crystal, space group, system, method, remark, IP [eV]
LiAlO2, P41212, "(001) surface, 7.8 Å film", DFT (PBE), -, 6.29
Li2ScBiS4, C2/m, "(010) surface, 9.5 Å film", DFT (PBE), -, 5.12
SnSSe, -, "neutral Sn vacancy (next to 2 S and 4 Se) in a sheet, 27-atom cell", DFT (PBEsol), doubtful, 5.89
ordered CdI1.5Cl0.5, No. 166, "two-dimensional structure, 2 layers", HSE06@PBE, -, 6.89
AgAlSSe, No. 9, "(010) face, 4.2 Å film", PBE0@PBE, -, 7.38
1T-Sc2CCl2, -, "two-dimensional structure, 3 layers", rVV10, -, 6.08
diamond (C), -, "(111) face, 16.5 Å film, hydrogen-capped", r2SCAN+rVV10, -, 3.50
WSeTe, Pnma, "sheet, 1 layer", DFT (LDA), -, 5.07